Computed values

At the HSE12 level, the (110) surface of MgV2Rh3 (P4/mmm) (8.0 Å film) shows a WF of 4.54 eV.
According to HSE06, a substitutional calcium impurity at the yttrium site (Ca_Y) (site 2 of 2) in YPtAs (P6_3/mmc, no. 194) (6.25% Ca-doped) has a density of states within about 0.4 eV of the Fermi energy of 0.172 states/eV per atom.